Relaxed structures from a DFT study of these cases:
- an O vacancy with added 2 H near the interface of amorphous Al2O3 on monolayer WSe2
- an O vacancy near the interface of amorphous Al2O3 on monolayer WSe2

They can include metastable forms and reference structures, such as a clean host or a free molecule. Learned potentials proposed many of the starting structures, and made any amorphous part.

A periodic cell (Al64H10O99Se32W16, charge +1, net moment 1 μB), relaxed in r2SCAN+rVV10:
221
Lattice="13.1978 0 0 0 11.4296 0 0 0 19.3007" pbc="T T T"
Se 1.224 1.232 1.532
Se 4.505 1.237 1.507
Se 7.824 1.251 1.47
Se 2.851 4.09 1.522
Se 6.16 4.085 1.518
Se 1.207 6.943 1.537
Se 4.528 6.928 1.464
Se 7.824 6.922 1.502
Se 11.123 6.956 1.505
Se 2.854 9.809 1.503
Se 6.147 9.812 1.484
Se 9.467 9.807 1.515
Se 12.761 9.826 1.515
Se 11.098 1.226 1.569
Se 9.44 4.103 1.581
Se 12.752 4.107 1.577
W 4.503 8.809 3.144
W 7.788 8.832 3.144
W 2.856 0.287 3.181
W 6.194 0.313 3.153
W 9.42 0.303 3.182
W 12.783 0.293 3.209
W 1.218 3.122 3.21
W 4.505 3.139 3.181
W 7.783 3.105 3.2
W 11.096 3.135 3.221
W 2.914 6.005 3.176
W 6.149 5.997 3.174
W 9.494 6.032 3.203
W 12.726 6.014 3.212
W 11.134 8.829 3.178
W 1.207 8.867 3.178
Se 4.523 1.227 4.835
Se 1.231 6.948 4.82
Se 7.798 6.955 4.842
Se 2.884 9.799 4.819
Se 6.142 9.817 4.784
Se 9.447 9.787 4.765
Se 1.234 1.232 4.88
Se 7.798 1.227 4.887
Se 11.078 1.224 4.87
Se 2.87 4.097 4.859
Se 6.145 4.096 4.85
Se 9.433 4.093 4.863
Se 12.764 4.09 4.875
Se 4.538 6.95 4.857
Se 11.118 6.971 4.904
Se 12.761 9.807 4.858
H 9.385 9.927 6.825
H 1.824 10.529 6.906
H 1.094 7.375 6.997
H 9.362 6.043 7.41
O 12.416 0.628 7.757
H 7.011 8.156 7.798
O 6.611 9.057 7.836
O 9.244 10.145 7.786
O 1.443 10.355 7.779
O 1.441 2.441 7.996
O 9.262 5.29 7.999
O 0.988 7.512 7.969
H 9.177 1.278 8.126
O 3.918 7.353 8.13
O 6.645 6.045 8.224
O 6.914 3.279 8.311
O 11.849 8.984 8.329
O 6.676 0.415 8.391
Al 10.813 1.167 8.36
O 4.234 1.824 8.427
O 11.853 5.786 8.395
Al 12.924 10.455 8.394
Al 13.077 2.168 8.537
O 11.424 2.879 8.472
Al 4.943 8.765 8.541
Al 7.616 10.41 8.485
O 4.175 4.615 8.611
O 4.105 10.276 8.622
Al 12.531 7.305 8.703
Al 5.226 3.235 8.77
Al 10.685 4.586 8.93
Al 7.735 4.858 8.853
Al 5.01 0.34 9.013
Al 5.111 6.193 8.952
Al 2.397 7.258 9.016
Al 2.593 1.979 9.148
Al 8.014 2.151 9.1
Al 10.352 9.606 9.128
Al 2.286 10.241 9.387
O 9.157 3.497 9.567
O 11.041 11.228 9.592
O 2.05 5.793 9.883
O 5.601 7.904 9.878
O 9.721 8.211 9.934
O 0.504 10.051 9.943
O 2.56 0.425 10.048
O 8.246 10.323 10.135
O 2.665 8.607 10.189
O 13.078 1.709 10.284
Al 3.352 4.606 10.258
O 2.394 3.111 10.534
O 13.006 7.35 10.46
O 5.258 3.203 10.565
O 7.631 1.564 10.669
O 7.453 4.9 10.681
O 10.46 5.371 10.685
O 4.73 5.757 10.713
O 4.998 0.489 10.752
Al 11.851 0.693 11.219
Al 0.758 5.921 11.161
Al 8.442 8.825 11.21
Al 9.051 4.293 11.315
O 13.099 4.347 11.284
Al 10.627 7.174 11.301
Al 13.022 9.199 11.379
Al 8.433 0.156 11.533
Al 6.012 1.707 11.611
Al 0.815 2.706 11.589
Al 5.875 4.592 11.648
Al 5.594 7.542 11.556
Al 3.401 0.504 11.695
O 10.114 0.814 11.727
O 11.324 8.817 11.807
O 8.992 7.322 12.007
Al 2.832 8.553 12.003
O 6.777 8.796 12.031
O 10.3 3.343 12.191
Al 11.574 4.593 12.216
O 12.588 10.802 12.209
O 3.449 10.242 12.408
O 1.849 6.11 12.485
O 1.143 8.759 12.533
O 8.932 9.987 12.527
O 6.924 0.307 12.608
O 1.751 0.947 12.567
O 12.426 1.771 12.7
O 6.498 3.169 12.711
O 6.302 6.242 12.662
O 11.574 6.366 12.663
O 4.219 7.68 12.66
O 4.205 1.763 12.819
O 1.661 3.384 13.12
O 4.386 4.649 13.066
O 8.607 4.985 13.144
Al 7.971 6.625 13.18
Al 10.645 9.869 13.174
Al 10.44 1.805 13.283
Al 0.204 0.42 13.518
Al 2.471 5.027 13.74
Al 7.154 9.534 13.66
O 8.606 2.077 13.802
Al 4.863 6.342 13.843
Al 2.632 1.865 13.932
O 12.082 4.187 13.865
Al 5.108 3.109 13.973
Al 7.93 3.689 14.102
Al 3.793 10.256 14.149
O 10.7 11.386 14.105
Al 7.385 0.889 14.202
Al 11.657 6.945 14.319
Al 1.018 8.858 14.292
Al 0.345 3.454 14.434
O 7.728 7.909 14.369
O 10.798 8.551 14.434
O 5.433 9.829 14.627
O 0.345 10.441 14.719
O 3.413 6.101 14.844
O 2.72 8.984 14.846
O 7.785 10.736 14.825
O 3.2 0.342 14.881
O 0.829 1.765 14.889
O 6.415 4.212 14.919
O 6.014 1.694 14.982
O 10.842 2.21 15.022
O 3.55 3.084 14.988
O 0.056 7.533 14.968
O 1.273 4.821 15.088
Al 11.068 3.944 15.352
O 10.9 5.814 15.471
O 5.685 6.847 15.493
Al 10.519 0.545 15.796
O 9.146 4.035 15.802
Al 7.4 7.522 16.12
Al 10.416 8.837 16.185
O 12.652 3.514 16.262
O 8.791 1.088 16.397
Al 4.228 6.317 16.373
Al 5.625 10.031 16.425
O 12.134 0.442 16.581
Al 6.449 4.589 16.631
O 9.246 7.603 16.555
O 9.794 10.38 16.592
Al 0.064 10.48 16.568
Al 8.094 10.791 16.582
Al 3.084 0.397 16.662
Al 0.207 1.773 16.718
Al 3.463 3.35 16.749
Al 9.475 5.839 16.673
Al 2.877 8.844 16.674
Al 5.934 1.644 16.756
Al 0.734 4.707 16.757
Al 0.046 7.707 16.808
O 7.035 9.101 16.845
O 7.614 5.864 16.915
O 12.011 8.968 16.917
Al 8.789 2.704 17.008
O 4.669 4.683 17.03
O 1.199 9.069 17.02
O 3.931 10.259 16.963
O 6.451 0.029 17.117
O 1.389 0.377 17.099
O 4.184 1.749 17.192
O 6.996 2.993 17.305
O 1.835 3.435 17.337
O 3.554 7.477 17.386
O 0.207 6.16 17.5
O 10.123 2.769 18.115
O 10.342 5.348 18.113
H 11.247 5.682 18.177
H 10.303 3.722 18.329
O 12.693 2.092 18.43
H 11.697 2.251 18.353
H 13.045 2.819 18.972

A periodic cell (Al64H10O99Se32W16), relaxed in r2SCAN+rVV10:
221
Lattice="13.1978 0 0 0 11.4296 0 0 0 19.3007" pbc="T T T"
Se 4.172 1.105 1.529
Se 7.491 1.111 1.53
Se 2.521 3.95 1.542
Se 5.831 3.95 1.538
Se 4.183 6.794 1.508
Se 7.494 6.805 1.525
Se 2.523 9.676 1.518
Se 5.833 9.674 1.501
Se 9.14 9.679 1.536
Se 12.424 9.686 1.546
Se 0.896 1.089 1.581
Se 10.78 1.102 1.579
Se 9.12 3.973 1.577
Se 12.418 3.987 1.602
Se 0.871 6.816 1.554
Se 10.781 6.836 1.574
W 2.546 0.139 3.213
W 9.117 0.147 3.217
W 12.436 0.145 3.232
W 5.829 0.151 3.179
W 0.89 3.008 3.237
W 4.176 3.006 3.208
W 7.474 3.005 3.22
W 10.766 3.013 3.24
W 2.545 5.854 3.198
W 5.834 5.862 3.193
W 9.128 5.875 3.228
W 12.42 5.881 3.244
W 0.883 8.733 3.202
W 4.181 8.707 3.162
W 7.476 8.716 3.179
W 10.781 8.733 3.226
Se 4.192 6.816 4.848
Se 5.813 9.67 4.826
Se 0.896 1.093 4.887
Se 4.194 1.096 4.87
Se 7.456 1.093 4.873
Se 10.767 1.095 4.887
Se 2.541 3.962 4.892
Se 5.822 3.965 4.877
Se 9.11 3.964 4.898
Se 12.429 3.963 4.908
Se 0.902 6.823 4.857
Se 7.465 6.831 4.87
Se 10.77 6.836 4.907
Se 2.559 9.65 4.854
Se 9.103 9.663 4.866
Se 12.439 9.675 4.891
H 1.252 7.501 7.037
H 1.592 11.201 7.124
H 9.063 1.867 7.357
H 9.468 6.19 7.389
O 12.19 0.571 7.782
H 7.266 8.274 7.832
O 6.861 9.168 7.82
O 1.384 10.565 7.819
O 1.345 2.227 7.949
O 9.37 5.386 7.906
O 9.572 10.708 7.902
Al 10.454 1.099 7.967
O 1.173 7.586 8.004
O 4.102 7.422 8.101
O 6.776 6.07 8.154
O 6.757 0.464 8.316
O 11.417 2.967 8.255
O 7.016 3.308 8.317
O 11.99 5.837 8.314
O 11.978 8.948 8.255
O 4.275 1.869 8.389
Al 7.873 10.587 8.439
Al 12.923 2.09 8.494
O 4.301 4.664 8.547
Al 5.161 8.838 8.515
O 4.221 10.305 8.56
Al 12.884 10.523 8.63
Al 5.327 3.257 8.728
Al 12.673 7.34 8.692
Al 10.799 4.627 8.803
Al 7.862 4.883 8.807
Al 5.26 6.233 8.905
Al 5.112 0.384 8.954
Al 8.27 2.192 9.016
Al 2.594 7.284 9.023
Al 10.5 9.646 9.038
Al 2.586 1.965 9.081
Al 2.377 10.255 9.341
H 9.69 1.229 9.417
O 9.239 3.666 9.499
O 5.809 7.944 9.839
O 2.191 5.81 9.861
O 9.775 8.313 9.883
O 11.496 10.846 9.872
O 2.643 0.435 10.023
O 0.706 9.946 9.995
Al 3.491 4.582 10.21
O 2.87 8.633 10.169
O 8.2 10.388 10.17
O 13.078 1.71 10.26
O 2.42 3.132 10.439
O 5.242 3.3 10.539
O 13.088 7.334 10.462
O 7.684 1.692 10.609
O 10.575 5.439 10.636
O 5.074 0.557 10.698
O 7.522 4.959 10.656
O 4.826 5.835 10.661
Al 0.869 5.921 11.116
Al 11.903 0.622 11.189
Al 9.158 4.37 11.228
Al 8.495 8.886 11.157
O 13.168 4.37 11.261
Al 10.699 7.209 11.28
Al 13.087 9.21 11.397
Al 8.491 0.245 11.451
Al 6.102 1.762 11.532
Al 0.842 2.724 11.524
Al 5.678 7.58 11.519
Al 5.952 4.669 11.593
Al 3.481 0.541 11.654
O 10.183 0.807 11.745
O 9.035 7.35 11.926
O 11.415 8.78 11.872
Al 2.936 8.621 11.97
O 6.844 8.818 12.047
O 10.36 3.38 12.14
Al 11.64 4.63 12.186
O 12.668 10.789 12.275
O 3.564 10.29 12.393
O 1.911 6.109 12.47
O 1.256 8.775 12.524
O 8.99 9.992 12.54
O 7.007 0.393 12.553
O 1.83 0.94 12.553
O 6.374 6.274 12.645
O 4.296 7.712 12.632
O 12.498 1.78 12.692
O 6.551 3.222 12.653
O 11.591 6.371 12.681
O 4.265 1.81 12.79
O 4.447 4.688 13.029
O 1.728 3.382 13.073
O 8.688 5.028 13.122
Al 8.052 6.667 13.137
Al 10.722 9.891 13.165
Al 10.536 1.84 13.253
Al 0.285 0.433 13.506
Al 7.327 9.553 13.627
Al 2.549 5.04 13.707
O 8.676 2.129 13.809
O 12.138 4.194 13.844
Al 4.929 6.386 13.809
Al 2.695 1.885 13.895
Al 5.146 3.135 13.919
Al 7.896 3.696 13.904
Al 3.896 10.297 14.131
O 10.768 11.401 14.111
Al 7.452 0.923 14.153
Al 11.736 6.987 14.311
Al 1.122 8.888 14.27
Al 0.412 3.463 14.377
O 7.858 7.929 14.363
O 10.875 8.583 14.455
O 5.526 9.869 14.622
O 0.456 10.465 14.734
O 3.49 6.121 14.831
O 2.822 9.024 14.841
O 7.868 10.79 14.807
O 3.286 0.379 14.867
O 6.08 1.726 14.938
O 0.9 1.786 14.878
O 6.494 4.232 14.87
O 10.923 2.234 15.015
O 3.612 3.119 14.956
O 1.339 4.827 15.043
O 0.151 7.572 14.951
Al 11.151 3.98 15.349
O 11.046 5.865 15.513
O 5.78 6.877 15.453
Al 10.595 0.565 15.779
O 9.344 4.104 15.931
Al 7.506 7.547 16.105
Al 10.504 8.855 16.194
O 12.741 3.533 16.262
Al 4.332 6.353 16.343
O 8.902 1.118 16.43
Al 5.712 10.065 16.403
Al 3.166 0.441 16.64
O 12.206 0.445 16.578
Al 6.558 4.616 16.575
O 9.342 7.62 16.588
O 9.87 10.394 16.598
Al 0.155 10.494 16.558
Al 8.18 10.831 16.564
Al 6.025 1.683 16.711
Al 0.247 1.783 16.682
Al 3.56 3.4 16.714
Al 0.828 4.737 16.717
Al 9.593 5.85 16.7
Al 2.976 8.883 16.659
Al 0.141 7.73 16.78
O 7.123 9.132 16.828
O 7.699 5.894 16.904
O 12.106 8.989 16.927
Al 8.907 2.742 17.019
O 4.78 4.717 16.997
O 1.298 9.09 17.029
O 4.017 10.306 16.966
O 6.536 0.069 17.098
O 1.469 0.423 17.098
O 4.276 1.795 17.166
O 7.094 3.024 17.27
O 1.961 3.533 17.35
O 3.684 7.524 17.366
O 0.327 6.19 17.484
O 10.186 2.789 18.212
O 10.432 5.395 18.186
H 11.344 5.715 18.225
H 11.731 2.29 18.343
O 12.733 2.111 18.417
H 10.375 3.751 18.382
H 13.101 2.86 18.907

A periodic cell (Al64H10O99Se32W16, charge +2), relaxed in r2SCAN+rVV10:
221
Lattice="13.1978 0 0 0 11.4296 0 0 0 19.3007" pbc="T T T"
Se 4.061 1.048 1.528
Se 2.405 3.889 1.539
Se 5.718 3.893 1.541
Se 4.068 6.736 1.507
Se 7.378 6.748 1.535
Se 2.406 9.617 1.521
Se 5.72 9.616 1.508
Se 0.77 1.031 1.577
Se 10.665 1.047 1.589
Se 7.379 1.051 1.554
Se 9.009 3.911 1.582
Se 12.294 3.928 1.612
Se 0.748 6.756 1.554
Se 10.66 6.779 1.583
Se 9.025 9.624 1.551
Se 12.3 9.632 1.557
W 2.427 0.092 3.205
W 5.705 0.088 3.189
W 9.013 0.086 3.237
W 12.32 0.093 3.247
W 0.773 2.947 3.237
W 4.061 2.949 3.209
W 7.356 2.956 3.229
W 2.428 5.796 3.193
W 5.714 5.804 3.199
W 9.011 5.814 3.237
W 4.071 8.646 3.164
W 0.76 8.672 3.202
W 7.359 8.661 3.191
W 10.663 8.675 3.24
W 10.65 2.95 3.255
W 12.301 5.82 3.251
Se 4.068 6.756 4.85
Se 2.441 9.6 4.83
Se 5.694 9.607 4.838
Se 0.79 1.041 4.891
Se 4.069 1.042 4.871
Se 7.34 1.038 4.878
Se 10.656 1.04 4.919
Se 2.424 3.906 4.889
Se 5.699 3.91 4.883
Se 8.993 3.903 4.907
Se 12.318 3.902 4.914
Se 0.788 6.761 4.851
Se 7.345 6.77 4.875
Se 10.654 6.774 4.915
Se 8.985 9.601 4.88
Se 12.328 9.618 4.9
H 1.268 7.224 6.989
H 1.993 10.306 7
H 6.531 0.541 7.225
H 9.618 5.987 7.295
O 12.491 0.434 7.692
H 7.324 8.117 7.803
O 6.947 9.029 7.795
O 1.47 2.273 7.918
O 9.476 5.269 7.921
O 1.621 10.232 7.89
O 9.65 10.612 7.911
O 1.218 7.396 7.951
O 6.617 0.224 8.145
O 4.181 7.35 8.137
Al 10.785 0.778 8.213
H 9.195 1.433 8.163
O 6.855 6.113 8.161
O 7.136 3.316 8.329
O 4.379 1.819 8.382
O 11.438 2.683 8.382
O 12.1 5.675 8.379
O 12.079 8.881 8.388
Al 7.946 10.426 8.409
Al 13.085 2.007 8.469
O 4.42 4.611 8.527
Al 5.264 8.733 8.526
Al 13.111 10.388 8.499
Al 5.429 3.209 8.731
Al 12.764 7.206 8.718
O 4.268 10.138 8.683
Al 7.94 4.958 8.826
Al 10.878 4.518 8.878
Al 5.336 6.18 8.947
Al 2.643 7.159 8.987
Al 4.948 0.283 9.082
Al 2.668 1.932 9.063
Al 10.586 9.587 9.095
Al 8.344 2.362 9.194
Al 2.476 10.099 9.515
O 9.382 3.667 9.643
O 11.333 11.133 9.695
O 2.276 5.67 9.829
O 5.898 7.91 9.898
O 9.698 8.326 9.854
O 2.823 0.371 9.966
O 0.714 10.053 10.055
O 8.093 10.427 10.136
O 0.023 1.681 10.244
Al 3.614 4.484 10.194
O 2.792 8.418 10.259
O 2.529 3.056 10.45
O 0.066 7.296 10.442
O 5.323 3.29 10.535
O 7.7 1.619 10.569
O 7.59 4.979 10.649
O 10.62 5.505 10.658
O 4.853 5.792 10.672
O 5.172 0.549 10.759
Al 0.967 5.855 11.049
Al 11.95 0.721 11.175
Al 8.481 8.956 11.171
O 0.056 4.362 11.277
Al 9.21 4.48 11.348
Al 10.677 7.245 11.29
Al 13.158 9.2 11.41
Al 8.536 0.228 11.487
Al 0.959 2.675 11.545
O 10.207 0.979 11.622
Al 6.15 1.783 11.6
Al 6.019 4.693 11.622
Al 5.704 7.681 11.589
Al 3.554 0.525 11.697
O 11.453 8.825 11.675
O 9.044 7.433 11.959
Al 2.744 7.983 12.053
O 6.856 8.928 12.115
O 10.434 3.487 12.2
Al 11.731 4.702 12.196
O 12.604 10.806 12.274
O 2.077 6.262 12.391
O 9.161 10.114 12.368
O 3.57 10.328 12.392
O 1.841 1.04 12.503
O 7.069 0.454 12.589
O 12.538 1.823 12.648
O 6.429 6.327 12.642
O 1.231 8.767 12.588
O 6.618 3.271 12.666
O 11.647 6.455 12.667
O 4.351 7.708 12.721
O 4.323 1.848 12.797
O 4.504 4.725 13.048
O 1.813 3.478 13.061
O 8.729 5.112 13.136
Al 10.831 9.992 13.062
Al 10.555 1.91 13.224
Al 8.08 6.743 13.176
Al 0.298 0.499 13.506
Al 2.668 5.06 13.722
O 8.735 2.199 13.766
O 12.234 4.281 13.838
Al 7.11 9.567 13.765
Al 2.763 1.926 13.893
Al 5.237 3.172 13.938
Al 5.036 6.379 13.87
O 10.765 0.074 14.042
Al 8.067 3.8 14.089
Al 3.858 10.288 14.093
Al 7.545 0.986 14.186
Al 11.767 7.049 14.304
Al 1.117 8.962 14.324
Al 0.495 3.547 14.381
O 7.821 7.986 14.395
O 10.931 8.673 14.369
O 5.486 9.873 14.682
O 0.452 10.544 14.727
O 0.94 1.854 14.843
O 3.555 6.164 14.841
O 7.871 10.798 14.781
O 3.298 0.405 14.859
O 6.147 1.79 14.948
O 6.533 4.32 14.882
O 2.807 9.05 14.888
O 10.967 2.31 14.986
O 3.665 3.175 14.952
O 1.406 4.926 15.024
O 0.16 7.623 14.979
Al 11.205 4.039 15.306
O 11.027 5.902 15.46
O 5.818 6.904 15.526
Al 10.607 0.64 15.729
O 9.263 4.129 15.769
Al 7.523 7.599 16.149
Al 10.518 8.947 16.118
O 12.791 3.61 16.23
O 8.861 1.183 16.307
Al 4.337 6.409 16.384
O 12.211 0.527 16.541
O 9.376 7.692 16.532
Al 5.69 10.108 16.475
Al 8.18 10.872 16.539
Al 3.171 0.491 16.634
Al 6.565 4.693 16.599
O 9.882 10.481 16.55
Al 0.151 10.573 16.566
Al 6.041 1.734 16.717
Al 0.267 1.856 16.663
Al 3.589 3.448 16.718
Al 0.869 4.819 16.704
Al 9.605 5.921 16.657
Al 2.962 8.942 16.703
Al 0.13 7.801 16.807
O 7.131 9.188 16.849
O 7.75 5.942 16.93
O 12.097 9.068 16.894
Al 8.887 2.791 16.957
O 4.793 4.772 17.023
O 4.004 10.361 17.014
O 6.548 0.117 17.101
O 1.47 0.491 17.08
O 1.281 9.165 17.053
O 4.291 1.839 17.159
O 7.101 3.086 17.272
O 1.983 3.595 17.325
O 3.673 7.577 17.394
O 0.314 6.247 17.48
O 10.184 2.825 18.113
O 10.454 5.397 18.103
H 11.371 5.701 18.153
H 11.748 2.334 18.31
H 10.37 3.781 18.32
O 12.746 2.174 18.389
H 13.101 2.917 18.899

A periodic cell (Al64H10O99Se32W16, charge +1, net moment 1 μB), relaxed in r2SCAN+rVV10:
221
Lattice="13.1978 0 0 0 11.4296 0 0 0 19.3007" pbc="T T T"
Se 1.388 1.504 1.532
Se 4.676 1.522 1.498
Se 7.985 1.532 1.517
Se 3.018 4.362 1.51
Se 6.335 4.363 1.522
Se 12.909 4.359 1.549
Se 1.374 7.218 1.508
Se 4.686 7.211 1.489
Se 7.989 7.211 1.497
Se 11.269 7.215 1.501
Se 3.028 10.086 1.483
Se 6.328 10.092 1.475
Se 9.627 10.106 1.51
Se 12.93 10.101 1.483
Se 11.241 1.506 1.582
Se 9.612 4.36 1.586
W 4.68 9.128 3.142
W 7.963 9.124 3.147
W 3.041 0.552 3.17
W 6.327 0.571 3.154
W 9.608 0.585 3.213
W 12.923 0.555 3.178
W 1.383 3.411 3.199
W 4.672 3.42 3.18
W 7.963 3.412 3.223
W 11.264 3.407 3.237
W 3.041 6.267 3.168
W 6.333 6.275 3.174
W 9.63 6.284 3.196
W 12.911 6.277 3.183
W 1.381 9.141 3.153
W 11.3 9.122 3.15
Se 1.388 1.494 4.849
Se 4.681 1.509 4.839
Se 1.384 7.234 4.81
Se 4.686 7.237 4.824
Se 7.968 7.239 4.846
Se 3.038 10.073 4.823
Se 6.32 10.101 4.793
Se 9.636 10.067 4.779
Se 12.927 10.075 4.831
Se 7.951 1.508 4.885
Se 11.245 1.521 4.912
Se 3.03 4.371 4.856
Se 6.304 4.384 4.86
Se 9.616 4.372 4.896
Se 12.937 4.377 4.875
Se 11.28 7.242 4.854
H 9.415 9.58 6.845
H 1.178 7.621 7.072
H 1.323 11.374 7.185
H 6.939 8.244 7.472
Al 10.427 2.125 7.692
O 6.462 9.062 7.696
O 9.084 9.484 7.76
O 11.841 0.914 7.948
H 9.04 6.136 7.926
O 1.068 10.76 7.886
H 8.653 0.363 8.03
O 1.196 2.298 8.047
O 1.103 7.745 8.044
O 3.929 7.201 8.114
O 6.63 2.926 8.16
O 9.248 5.226 8.172
O 6.641 5.598 8.215
O 11.871 6.22 8.2
O 11.783 9.127 8.184
O 6.352 0.167 8.383
O 3.982 1.673 8.416
O 11.529 3.411 8.396
Al 7.617 10.362 8.359
Al 4.894 8.661 8.51
O 9.008 2.716 8.572
O 4.029 4.499 8.579
O 3.881 10.091 8.575
Al 7.631 1.558 8.723
Al 12.825 2.237 8.674
Al 5.01 3.071 8.702
Al 7.745 4.313 8.691
Al 12.6 7.642 8.724
Al 12.557 10.721 8.65
Al 10.9 5.009 8.854
Al 5.134 6.006 8.87
Al 4.714 0.173 9.034
Al 2.445 7.174 9.054
Al 10.271 9.525 9.12
Al 2.371 1.851 9.177
Al 2.08 10.139 9.335
O 5.676 7.761 9.773
O 2.002 5.722 9.894
O 0.408 9.851 9.95
O 11.178 10.857 9.879
O 9.857 8.11 10.02
O 2.457 0.29 10.081
O 8.271 10.163 10.053
O 2.639 8.514 10.221
Al 3.301 4.496 10.255
O 12.951 1.653 10.354
O 7.528 1.376 10.478
O 2.299 3.014 10.546
O 5.158 3.086 10.497
O 12.875 7.29 10.518
O 7.607 4.462 10.57
O 10.49 5.304 10.632
O 4.755 5.628 10.648
O 4.88 0.381 10.761
Al 11.721 0.569 11.231
Al 0.715 5.878 11.165
Al 8.46 8.688 11.171
O 13.085 4.281 11.29
Al 10.719 7.133 11.335
Al 8.397 0.065 11.409
Al 6.005 1.589 11.483
Al 5.9 4.417 11.545
Al 9.073 4.474 11.534
Al 5.572 7.412 11.46
Al 12.957 9.178 11.47
Al 0.763 2.604 11.638
Al 3.306 0.422 11.718
O 10.008 0.775 11.763
O 8.977 7.137 11.958
Al 2.795 8.482 12.017
O 6.777 8.644 11.993
O 11.338 8.701 12.046
O 10.244 3.339 12.213
O 12.578 10.77 12.248
Al 11.611 4.479 12.26
O 3.376 10.173 12.444
O 6.915 0.202 12.536
O 1.792 6.05 12.498
O 8.883 9.863 12.509
O 1.646 0.912 12.581
O 6.414 3.018 12.64
O 6.298 6.1 12.559
O 4.213 7.579 12.588
O 1.109 8.688 12.568
O 11.519 6.232 12.713
O 4.082 1.678 12.839
O 12.304 1.707 12.759
O 4.322 4.558 13.027
O 1.598 3.326 13.154
O 8.543 4.973 13.235
Al 7.893 6.623 13.177
Al 10.388 1.736 13.306
Al 10.541 9.761 13.276
Al 0.116 0.366 13.551
Al 7.141 9.507 13.589
Al 2.428 4.958 13.737
O 8.556 2.036 13.833
Al 4.831 6.229 13.76
Al 2.572 1.797 13.949
Al 5.045 3.003 13.905
O 12.06 4.098 13.915
Al 7.316 0.839 14.123
O 10.632 11.303 14.149
Al 7.952 3.644 14.218
Al 3.734 10.201 14.168
Al 0.965 8.801 14.315
Al 11.593 6.882 14.352
O 7.696 7.889 14.361
Al 0.328 3.4 14.491
O 10.7 8.454 14.534
O 5.385 9.785 14.604
O 3.388 6.052 14.793
O 0.288 10.38 14.765
O 7.743 10.706 14.796
O 3.12 0.275 14.905
O 5.947 1.603 14.943
O 0.776 1.704 14.931
O 6.369 4.114 14.887
O 2.672 8.915 14.864
O 3.504 3.024 14.986
O 13.189 7.481 15.001
O 10.787 2.143 15.064
O 1.254 4.774 15.127
Al 11.043 3.869 15.393
O 5.674 6.75 15.421
O 10.843 5.731 15.498
Al 10.465 0.477 15.835
O 9.086 3.961 15.821
Al 7.35 7.466 16.103
O 12.627 3.46 16.303
Al 4.206 6.264 16.312
Al 10.361 8.763 16.27
Al 5.574 9.977 16.397
O 8.764 1.023 16.463
O 12.079 0.377 16.632
Al 6.391 4.523 16.595
O 9.177 7.539 16.607
O 9.729 10.309 16.624
Al 0.019 10.414 16.608
Al 8.036 10.742 16.56
Al 3.031 0.337 16.681
Al 5.877 1.578 16.715
Al 0.153 1.698 16.736
Al 3.427 3.3 16.74
Al 9.419 5.784 16.695
Al 2.839 8.781 16.681
Al 0.714 4.661 16.796
Al 0.001 7.65 16.837
O 6.973 9.04 16.826
O 7.558 5.792 16.898
O 4.628 4.636 17.003
O 11.966 8.907 16.985
O 3.886 10.2 16.967
O 1.339 0.316 17.14
Al 8.733 2.638 17.051
O 1.164 9.002 17.053
O 6.397 11.401 17.098
O 4.137 1.692 17.189
O 6.932 2.927 17.287
O 1.824 3.412 17.386
O 3.555 7.413 17.354
O 0.158 6.105 17.537
O 10.317 5.333 18.129
H 11.233 5.644 18.146
O 10.066 2.766 18.153
H 10.248 3.724 18.347
H 11.696 2.254 18.387
O 12.685 2.076 18.455
H 13.077 2.814 18.95
